Calculated properties

We ran r2SCAN+rVV10 on orthorhombic tungsten ditelluride (001) grown on cubic LuNiSb(110) (remark: this method failed a lab check: work of separation) and found that its work of separation is 0.87 J/m².

When tantalum nitride (10-10) (P-6m2) grown on cubic niobium nitride (100) is calculated with r2SCAN+rVV10, the work of separation is 1.84 J/m², the shortest distance across is 2.05 Å and the contact potential is 2.39 eV.

We ran r2SCAN+rVV10 on cubic tantalum carbide (100) grown on tetragonal tungsten disilicide (001) and found that its work of separation is 3.81 J/m², its shortest distance across is 1.87 Å and its contact potential is -0.90 eV.

We ran r2SCAN+rVV10 on Fm-3m Ba2MgWO6(100) on Fd-3m Si(100) and found that its work of separation is 1.72 J/m², its shortest distance across is 1.69 Å and its interface dipole is -3.83 eV.

We ran r2SCAN+rVV10 on I4/mmm Pt2Si(100) on R-3 CaSnF6(01-12) (remark: this method failed a lab check: work of separation) and found that its work of separation is 0.38 J/m².

We ran r2SCAN+rVV10 on tetragonal SrGa4(112) grown on cubic cadmium telluride (110) (remark: this method failed a lab check: work of separation) and found that its work of separation is 0.63 J/m².

We ran r2SCAN+rVV10 on cubic palladium diantimonide (110) grown on orthorhombic RbO(011) (remark: this method failed a lab check: work of separation) and found that its work of separation is 0.44 J/m².

When Fd-3m MgRh2O4(100) on Pbam PbZrO3(001) is calculated with r2SCAN+rVV10, the work of separation is 1.96 J/m², the shortest distance across is 1.94 Å and the interface dipole is 0.20 eV.